Calculated properties

formula, theory, remark, fragmentation energy at 0 K [eV]
the gas-phase dissociation Ru(O)H⁻ → RuO + H⁻, ωB97M-V//ωB97X-D3(BJ), not checked against measurements; a ground state's spin is unsure, 3.40